Crystal	Symmetry	System	Theory	Remark	Energy of the cheapest swap of two unlike atoms [eV]
ScNiAs (scandium nickel arsenide)	P-62m	-	r²SCAN	-	2.61
YSi2 (yttrium silicide)	Cmcm	elements: metals	r²SCAN	-	1.09
Ba2Mg4Ge3 (barium magnesium germanide)	P-62m	elements: metals	r²SCAN	-	1.44
monoclinic NbTe2	-	-	r²SCAN+rVV10	-	3.74
VMn	Pm-3m	elements: metals	r²SCAN	-	0.79
Mn9Rh2Te9 (manganese rhodium telluride)	P-3	elements: metals	r²SCAN	another defect is cheaper	0.98
sperrylite (PtAs2)	-	elements: metals	r²SCAN	-	4.41
Sc2Te2S	R-3m	elements: metals	r²SCAN	another defect is cheaper	5.02
CsScTe2 (cesium scandium telluride)	P63/mmc	elements: metals	r²SCAN+rVV10	-	4.12
angelellite (Fe4O3(AsO4)2)	-	-	r²SCAN+U	-	2.14
Fe2MnSi	Fm-3m	elements: metals	r²SCAN	-	-0.07
Zr2N2Te	P63/mmc	elements: metals	r²SCAN	-	9.50
Mg6GeO8	Fm-3m	elements: metals	HSE06	-	2.34
Ba2Fe2GeO7	P21	elements: metals	r²SCAN+U	-	0.11
LaWN3 (lanthanum tungsten nitride)	C2/c	-	HSE06	-	3.96
Sr3Mg4Si4	I4/mmm	elements: metals	r²SCAN	-	2.24
LaRu2Si2 (lanthanum ruthenium silicide)	I4/mmm	elements: metals	r²SCAN	-	3.93
CdGaON	Pca21	-	r²SCAN	-	1.43
HgHf2S4 (mercury hafnium sulfide)	P-3m1	elements: metals	r²SCAN	-	3.23
CsCuThTe3 (cesium copper thorium telluride)	Cmcm	elements: metals	r²SCAN	another defect is cheaper	2.12
ScCu2Si2 (scandium copper silicide)	I4/mmm	elements: metals	r²SCAN	-	1.55
In3SbSe3	P3m1	elements: metals	r²SCAN+rVV10	-	2.78
Ba5Sb2O2	P4/mmm	elements: metals	r²SCAN	-	6.43
KCuHfTeSe2	C2/m	elements: metals	r²SCAN	another defect is cheaper	1.75